DFT results

## α-cristobalite SiO2(101) with 2.4 OSiMe3 and 2.4 OH per nm², C atom (in a molecule with no bond to the surface; bonded to H and 2 N) of intact adsorbed imidazole, coverage 0.61 per nm²
r²SCAN+rVV10 results
remark: one of several forms of this termination
C–H bond length: 1.08 angstrom
min. C-N bond distance: 1.32 angstrom
largest bond length d(C–N): 1.35 angstrom
perpendicular height above the outermost heavy atom of the adsorbate-free substrate: -1.6 angstrom

## hydroxylated monoclinic HfO2(-111), with 2.3 terminal OH, 2.3 bridging OH and 2.3 H2O per nm², C atom (bonded to H and 2 O) of intact adsorbed HCOOH, coverage 0.76 per nm²
r²SCAN+rVV10 results
remark: at best metastable, as a reacted form is lower
C–H bond length: 1.10 angstrom
min. C-O bond distance: 1.25 angstrom
largest bond length d(C–O): 1.27 angstrom
perpendicular height above the outermost heavy atom of the adsorbate-free substrate: 1.0 angstrom

## bare β-Si3N4(10-10), C atom (in C2H5; bonded to 2 H and C, and to Si of the surface) of reacted ZnEt2 (split into C2H5Zn (on N) and C2H5 (on Si)), coverage 0.76 per nm²
r²SCAN+rVV10 results
remark: other products may be lower
C–H bond length: 1.10 angstrom
r(C-C): 1.53 angstrom
C–Si bond length to the surface: 1.85 angstrom
perpendicular height above the outermost heavy atom of the adsorbate-free substrate: 2.3 angstrom

## uncovered (100) face of copper, C atom (in C2H5Zn; bonded to 2 H, C and Zn) of the adsorbed product of the step ZnEt2 → ZnEt* + Et*, coverage 0.99 per nm²
r²SCAN+rVV10 results
remark: the product may have lower forms
C–H bond length: 1.09 angstrom
r(C-C): 1.53 angstrom
C–Zn bond length: 1.97 angstrom
perpendicular height above the outermost heavy atom of the adsorbate-free substrate: 3.7 angstrom